Simulation summary

cubic N2Si (No. 205) / DFT-LDA / lowest zone-center optical phonon frequency (negative if imaginary): 408.4 cm⁻¹ / average high-frequency dielectric constant: 5.463 / polarization-averaged long-wavelength refractive index: 2.337 / optical anisotropy Δn (n_e − n_o): 0.000
tetragonal Ba2BrO3Tl (No. 129) / DFT (PBEsol) / lowest zone-center optical phonon frequency (negative if imaginary): -60.80 cm⁻¹